DFT results

PBEsol at r2SCAN's lattice gives the hydrogen interstitial in ferroelectric orthorhombic hafnia (charge -1, C1 symmetry, local vibrational mode: the 3rd highest of 3) a harmonic wavenumber (96-site cell, one k-point) of 1063 cm-1.

r2SCAN + T-matrix and Boltzmann transport gives zinc on the tin site in tetragonal rutile tin dioxide (charge -2, no free-carrier scattering, 1e20 defects/cm³, averaged over directions) (remark: this method missed its lab check on dopants that give free carriers; the defect's scattering is probably a little low; the change in the bonds probably reaches beyond the atoms calculated) a lattice thermal conductivity at 200 K of 60.3 W/(m K), a lattice thermal conductivity at 400 K of 28.9 W/(m K) and a lattice thermal conductivity at 600 K of 19.0 W/(m K).

HSE06 gives the titanium interstitial in aluminum arsenide a distance from the Ti atom to its nearest neighbour, Al (charge +2) of 2.65 Å and a distance from the Ti atom to its nearest neighbour, Al (charge +1) of 2.61 Å.

optB88-vdW//rev-vdW-DF2 predicts that C<sub>2</sub>H<sub>6</sub> on Si/Ti-terminated Ti<sub>5</sub>Si<sub>3</sub>(0001) (remark: the same calculation in rev-vdW-DF2 missed its lab check on binding energies; the program warned about an electronic state) has a harmonic free energy of adsorption at 10 Pa (200 °C) of 0.66 eV, a harmonic free energy of adsorption at 10 Pa (300 °C) of 0.87 eV and a harmonic free energy of adsorption at 10 Pa (400 °C) of 1.08 eV.

r2SCAN predicts that an arsenic-on-gallium antisite defect in gallium arsenide (charge 0) (remark: such values missed their lab check; one k-point can split like atoms by about 0.3 eV) has an initial-state As 3d binding-energy shift from the perfect crystal (one atom 0.0 Å from the defect's centre) of 0.89 eV, an initial-state As 3d binding-energy shift from the perfect crystal (mean over 3 atoms 2.6 Å from the defect's centre, the lower in value of 2 sorts there) of 0.05 eV and an initial-state As 3d binding-energy shift from the perfect crystal (one atom 2.6 Å from the defect's centre, the higher in value of 2 sorts there) of 0.21 eV.

CCSD(T)//ωB97X-D3(BJ) gives the unimolecular gas-phase decomposition of Co(CO)(NO) to Co(NO) + CO (remark: not checked against measurements; some of this molecule's thresholds have a large triples correction; a ground state's spin is unsure; lacks the spin-orbit correction) a bond dissociation energy at 0 K of 2.12 eV.

RPBE//r2SCAN+rVV10 gives the etch step (*O)Si(OH)3 + H2O(g) → *OH + Si(OH)4(g) (H2O breaking the last Si-O back bond; once the site has reacted with 2 H2O) on amorphous SiO<sub>2</sub> with a surface OH density of 4.1 nm⁻² (at the Si that starts bonded to O at 1.62, O at 1.63, O at 1.63 and O at 1.63 Å, whose 1.63 Å bond breaks, 1.45 nm² cell) (remark: not checked against measurements; one patch of a glass that a learned potential made; one site of one small amorphous model; the surface is metastable, as it has a lower form) an adsorption energy before reaction (negative if bound) of -0.29 eV, a reaction energy (from the separated reactants to the separated products) of 0.09 eV, a reaction energy (from the separated reactants to the adsorbed products, before desorption) of 0.59 eV and a desorption energy of the gaseous product of -0.50 eV.

rev-vdW-DF2 predicts that cyclo[CCCHCHCH]* to CCHCHCHC* over Si-terminated Mo<sub>3</sub>Si(110) (remark: not checked against measurements) has a reaction energy (each species adsorbed separately) of 0.19 eV.

r2SCAN predicts that interstitial K in a-C:H (36 at.% H) (charge +1, mean over cells) (remark: the glass is a bond-switching model) has a Bader charge of K (at the start of migration) of 0.88 e, a net spin moment (at the start of migration) of 0 μB, a distance from K to its nearest atom (at the start of migration) of 2.65 Å and a strain energy of the glass (at the start of migration) of -0.24 eV.

r2SCAN-D4//ωB97X-D3(BJ) predicts that the gas-phase electron-impact dissociative ionization e + AlOBr → AlBr⁺ + O + 2e (remark: not checked against measurements) has a thermochemical threshold energy at 0 K of 13.38 eV.

r2SCAN+rVV10 gives a single Co atom on unsupported pristine trigonal-prismatic (1H) monolayer WSe<sub>2</sub> at 6% equibiaxial tensile strain (remark: this method missed its lab check; may not be converged) an energy relative to the free atom (at the transition state for passing through) of -1.94 eV and an energy relative to bulk Co (at the transition state for passing through) of 2.95 eV.

r2SCAN + T-matrix and Boltzmann transport gives phosphorus on the silicon site in beta-silicon nitride (charge -1, P relaxed off the site, like an interstitial beside a vacancy, no free-carrier scattering, 1e20 defects/cm³, averaged over directions) (remark: this method missed its lab check on dopants that give free carriers; the defect's scattering is probably a little low; this method makes the pure crystal's conductivity far too high) a lattice thermal conductivity at 300 K (free paths limited by boundaries to 20 nm) of 18.1 W/(m K), a lattice thermal conductivity at 300 K (free paths limited by boundaries to 100 nm) of 37.1 W/(m K) and a lattice thermal conductivity at 300 K (free paths limited by boundaries to 1000 nm) of 72.6 W/(m K).

r2SCAN+rVV10 predicts that the etch step *RuO + *O → RuO2(g) (the Ru is an adatom, and takes O from the terrace) on Ru(0001) with 1.0 O per nm² on its terrace (1.01 nm² cell) (remark: a structure isn't fully relaxed; the saddle may be that of another motion) has a zero-point correction to the activation barrier of -0.04 eV.

PBEsol ΔSCF on r2SCAN+rVV10 geometries predicts that a surface Ru atom (bonded to H, 6 Al and 4 Ru, and to C of the adsorbate; 0.1 Å above the adsorbate-free surface's top heavy atom; one of 2 alike) beside intact adsorbed NiCp2 on bare RuAl(110) (coverage 1.00 per nm²) (remark: its lab check passed, but had no case like this; partly dissociated, with a bond stretched by over 18%) has a core-level Ru 3d5/2 binding-energy shift (relative to the substrate's own line) of 0.09 eV.

r2SCAN gives a freestanding [110]-oriented nanowire, 0.83 nm in diameter, of tantalum (Im-3m) (14 atoms per repeat, 300 K, current along the wire) (remark: not checked against measurements; magnetic here, unlike the bulk, perhaps spuriously; functionals differ widely on its moments; very sensitive to the Fermi level) a ballistic conductance of 3.21 G₀, a ballistic conductance per cross-sectional area of 0.459 ×10¹⁵ S/m², a ratio to the bulk's ballistic conductance per area of 0.270, a ratio to the bulk's conductivity (at the same constant relaxation time) of 0.181 and a share of the ballistic conductance in the better-conducting spin channel of 52 %.

scalar-relativistic Hartree-Fock predicts that an isolated pair of neutral Li and Ni atoms (lowest electronic state found, head-on collision, by centre-of-mass energy) (remark: not checked against measurements) has a distance of closest approach (at 3 eV) of 1.630 Å, a distance of closest approach (at 10 eV) of 1.148 Å, a distance of closest approach (at 30 eV) of 0.853 Å, a distance of closest approach (at 100 eV) of 0.612 Å, a distance of closest approach (at 300 eV) of 0.4183 Å and a distance of closest approach (at 1000 eV) of 0.2613 Å.